Computed values

WC run on CoH₃Lu (space group Cmcm, No. 63) finished: D(E) averaged from about 0.2 eV below to about 0.2 eV above EF = 0.225 states/eV per atom